First-principles data

1. Sr2Ga3Ge in Pmm2: PBEsol (remark: without LO-TO splitting) highest-frequency Γ mode without LO–TO splitting 262 cm-1
2. Al2 Cs2 P2 S1 in C2/m: PBEsol (remark: without LO-TO splitting) highest-frequency Γ mode without LO–TO splitting 432 cm-1
3. ScInTe2 (scandium indium telluride) in R-3m: r2SCAN (remark: without LO-TO splitting) highest-frequency Γ mode without LO–TO splitting 236 cm-1
4. Bi1 Sb1 Sc2 in P63/mmc, +1% (0001) biaxial strain: r2SCAN (remark: without LO-TO splitting) highest-frequency Γ mode without LO–TO splitting 251 cm-1
5. SrPdPt2O6 (strontium palladium platinum oxide) in Cmmm, +4.5% biaxial strain parallel to (100), zero out-of-plane strain: PBEsol (remark: without LO-TO splitting) highest-frequency Γ mode without LO–TO splitting 590 cm-1
6. CsCdTlCl6 in P312, -1.5% biaxial strain in the (0001) plane: PBEsol (remark: without LO-TO splitting) highest-frequency Γ mode without LO–TO splitting 244 cm-1
7. C2 N4 Nb1 Ta5 in Amm2: PBEsol (remark: without LO-TO splitting) highest-frequency Γ mode without LO–TO splitting 799 cm-1
8. Ge4 Si1 Sn3 in Cm, -3% [001] uniaxial strain: PBEsol (remark: without LO-TO splitting) highest-frequency Γ mode without LO–TO splitting 332 cm-1
9. Sm-Zn-Al compound Sm2ZnAl in P4/mmm: PBEsol (remark: without LO-TO splitting) highest-frequency Γ mode without LO–TO splitting 210 cm-1
10. IrPtAl2 in Cmmm: MACE-MPA-0 (machine-learned potential) (remark: without LO-TO splitting) highest-frequency Γ mode without LO–TO splitting 310 cm-1
11. Mn-Mo compound Mn3Mo in Immm: r2SCAN (remark: doubtful; without LO-TO splitting) highest-frequency Γ mode without LO–TO splitting 258 cm-1
12. Sr2Sb2O2S3 in C2/m: PBEsol (remark: without LO-TO splitting) highest-frequency Γ mode without LO–TO splitting 622 cm-1
13. Ti-Cr-Mn compound TiCr2Mn in F-43m: MACE-MPA-0 (machine-learned potential) (remark: without LO-TO splitting) highest-frequency Γ mode without LO–TO splitting 252 cm-1
14. ScS (scandium sulfide) in P63/mmc: r2SCAN (remark: without LO-TO splitting) highest-frequency Γ mode without LO–TO splitting 313 cm-1
15. B2 NiMn in Pm-3m, ε = +4.5% along [001], all other strain components zero: MEAM (force field) (remark: without LO-TO splitting) highest-frequency Γ mode without LO–TO splitting 301 cm-1
16. Al1 In3 N1 P3 in Cm, [001], [010] shear strain component = +3.6%: GFN1-xTB (tight binding) (remark: without LO-TO splitting) highest-frequency Γ mode without LO–TO splitting 394 cm-1